DFT results

r²SCAN predicts that yttrium-site iron in cubic Y2O3 in Ia-3, No. 206 (on the 8a site with 6 O neighbours at a mean 2.28 Å) has a local magnetic moment on the Fe atom in charge state +1, within its PAW sphere of 3.48 μ_B, a local magnetic moment on the Fe atom in charge state 0, within its PAW sphere of 4.14 μ_B, a local magnetic moment on the Fe atom in charge state -1, within its PAW sphere of 3.66 μ_B and a local magnetic moment on the Fe atom in charge state -2, within its PAW sphere of 3.15 μ_B. r²SCAN predicts that niobium-site iron in ferroelectric NbLiO3 in R3c, No. 161 has a local magnetic moment on the Fe atom in charge state +3, within its PAW sphere of 2.19 μ_B, a local magnetic moment on the Fe atom in charge state 0, within its PAW sphere of 2.38 μ_B, a local magnetic moment on the Fe atom in charge state -2, within its PAW sphere of 4.07 μ_B and a local magnetic moment on the Fe atom in charge state -3, within its PAW sphere of 3.69 μ_B.